Simulation summary

ordered In₀.₅GaAl₀.₅O₃ (R3), Pb on the In site, 1 in 4 by DFT (PBEsol) => lattice constant a 5.118 Å, c-axis lattice parameter 13.49 Å, avg. dopant–NN distance (6 neighbors) 2.318 Å, relative change in volume per atom 1.261 %